Computed values

* CoSi₂ in Fm3̄m, No. 225, (111) cleavage through a layer of interstitial C, fluorite (C1) structure, 2.05 C atoms/nm², i.e. 1 per 4 primitive cells of the cleavage plane, no net charge in the cell, fracture between atomic planes separated by 1.53 Å, both surfaces terminated by Si: PBEsol on rescaled r²SCAN geometries (remark: not checked against measurements) W_sep(with C) − W_sep(pure) per C atom for rigid cleavage -0.35 eV, maximum traction under rigid separation (estimated at the r2SCAN peak-traction opening) 28.4 GPa, estimated change in peak cohesive stress (σ_max − σ_max,pure)/σ_max,pure at the r2SCAN peak-traction opening -2.5 %